Hf3ZrTaS10 (space group P3m1, no. 156), neutral S-site vacancy (site 4 of 10), 45-site supercell
functional: HSE06+D3(BJ)
density of states within about 0.4 eV of the Fermi level: 0.152 states/eV per atom

Ca2ZnNAs (space group P21/m), (100) surface, 6.3 Å film
functional: HSE
calculated smallest direct gap: 1.004 eV

PrB4(100) slab (space group P4/mbm, no. 127), d_slab = 3.6 Å
functional: GGA-PBEsol
net magnetic moment: 0.42 μB per atom

Zn3InAlSe6 (space group R3, no. 146), substitutional Cl impurity at the Se site (next to 1 In and 3 Zn), site fraction 1/18
functional: DD-RSH-CAM
calculated widest gap near the Fermi level: 1.488 eV
calculated gap between filled and empty levels: 0.788 eV
net spin moment of the cell: 1 μB
largest spin moment on one atom: 0.298 μB

Cs2PbTe2 (space group C2/c), I substituting for Te, 1 in 12
functional: GGA-PBEsol
remark: doubtful
calculated widest gap near the Fermi level: 0.600 eV

V6RhPt (space group Pm-3), Fe substituting for Rh, 1 in 4
functional: r²SCAN
substitution energy: 1.05 eV

MgPb2SSe2 (space group P3m1)
functional: PET-OMat-S (machine-learned potential)
volume: 25.8 Å³ per atom

Ti2WAl(110) slab (space group P4/mmm, no. 123), d_slab = 11.4 Å
functional: r²SCAN
density of states within about 0.2 eV of the Fermi level: 0.859 states/eV per atom

Pd6Au3In2Sb (space group Immm), (001) surface, 12.9 Å film
functional: GGA-PBEsol
density of states within about 0.2 eV of the Fermi level: 0.413 states/eV per atom

Ba2AlBiO6 (space group Fm-3m)
functional: GGA-PBEsol
longitudinal speed of sound in a polycrystal: 5.893 km/s
transverse speed of sound in a polycrystal: 3.475 km/s
elastic Debye temperature: 483.6 K

Cu3AsSe4 (space group Pmn21, no. 31)
functional: r²SCAN
lattice constant a: 7.814 Å
lattice constant b: 6.763 Å
lattice constant c: 6.463 Å

V15Rh (space group Pm-3m, no. 221), substitutional W impurity at the vanadium site (site 4 of 4), site fraction 1/30
functional: r²SCAN+SOC
remark: doubtful: it includes the strain energy of another functional's geometry
substitution energy: -0.01 eV